- H2CdF4 (C2/m), at 7.5 GPa: r2SCAN meta-GGA average electron effective mass 0.49 m0
- WRuCo4 (F-43m): rMS-RPBEl (remark: doubtful) E_f 0.04 eV atom⁻¹
- cubic perovskite BaNbO3 (Pm-3m), -2% biaxial strain in the (110) plane: PBEsol+DMFT maximum dynamically screened moment of a d shell in the paramagnetic state 0.192 μ_B, largest unscreened (instantaneous) d-shell local moment 1.484 μ_B, mass enhancement m*/m 1.231
- Ba2CaNbS6 (C2/m), at 4 GPa: r2SCAN meta-GGA largest S–ligand distance in the first coordination shell 2.667 Å, relative volume change -6.512 %
- In2Se4Zn (P-42m): r2SCAN meta-GGA frequency of the lowest Γ-point optical mode (negative values denote imaginary frequencies) 55.60 cm^-1
- I3N3W2 (Pm): HSE06 hybrid DFT (remark: doubtful) density of electronic states g(E) within roughly 0.2 eV on either side of the Fermi level 0.161 states/eV per atom
- CoNi5 (P2/m), +1% biaxial strain in the (100) plane: MEAM (force field) elastic strain energy 2.412 meV per atom, mean in-plane stress σ_∥ (positive = tensile) 3.481 GPa
- Ca3Hf2S7 (I4/mmm): MVS average electron effective mass 0.28 m0
- Ag3Mn3S8V (R-3m): r2SCAN meta-GGA magnetic moment per atom 0.87 μB per atom
- ordered GeS0.75Te0.25 (Amm2): MVS (remark: doubtful: the gap is so narrow that the bands may be inverted) hole effective mass (harmonic mean over directions) 0.211 m0
- BiMg6NSb (F-43m): DFT (PBEsol) computed band-gap energy 0.00 eV
- Al3CoW2 (R-3m), +1.5% biaxial strain in the (0001) plane: BLYP density of electronic states g(E) within roughly 0.2 eV on either side of the Fermi level 0.309 states/eV per atom
- AuCuPd2Sn4 (P312): r2SCAN meta-GGA volumetric mass density 9.659 g cm⁻³, average nearest-neighbor distance ⟨d_NN⟩ 2.708 Å, length of lattice vector a 7.176 Å, length of lattice vector c 10.97 Å
- CoGaRuTa (F-43m), -2% biaxial strain in the (111) plane: HSE06 hybrid DFT density of electronic states g(E) within roughly 0.2 eV on either side of the Fermi level 0.244 states/eV per atom, degree of spin polarisation around E_F 99.39 %, maximum site-projected spin moment 1.451 μ_B
- Cs3KAg2P2 (Pm): HSE06 hybrid DFT computed smallest direct gap 1.591 eV, hole effective mass (harmonic mean over directions) 1.615 m0, G_VRH 6.58 GPa, E_Hill 17.62 GPa, Poisson's ratio from the Hill-averaged bulk and shear moduli 0.339, longitudinal wave velocity of the polycrystalline aggregate 2.490 km s⁻¹
- Pt2S6V (P-3m1): rev-vdW-DF2 V/N 18.2 Å^3/atom
- Cs2Li4O6U (P-3m1): DFT (PBEsol) V/N 14.5 Å^3/atom
- FeMn3Si4Y2 (P-4m2): PET-OMat-S (machine-learned potential) E_f -0.66 eV atom⁻¹
- SnBr4 (C2/c), at 8 GPa: G0W0+BSE BSE refractive index at 589 nm 2.185
- BiCoS3 (C2/m): HSE06 hybrid DFT computed smallest direct gap 1.459 eV
- Ba2CuLiP2 (P-6m2): PET-OMat-S (machine-learned potential) elastic constant C44 31.96 GPa, Poisson's ratio from the Hill-averaged bulk and shear moduli 0.223, longitudinal wave velocity of the polycrystalline aggregate 4.461 km s⁻¹, aggregate shear-wave velocity V_S 2.664 km s⁻¹, Θ_D (elastic) 301.6 K
- Co3FeNi (Pmm2), on the lattice of IrCo3Ni: PBEsol+DMFT computed band-gap energy 0.00 eV
- O6PdRhSr (P312): r2SCAN meta-GGA length of lattice vector a 5.181 Å, length of lattice vector c 5.369 Å, volumetric mass density 5.228 g cm⁻³, average nearest-neighbor distance ⟨d_NN⟩ 2.002 Å
- MoCo3Si2 (P4/mmm): SevenNet-l3i5 (machine-learned potential) frequency of the lowest Γ-point optical mode (negative values denote imaginary frequencies) 90.83 cm^-1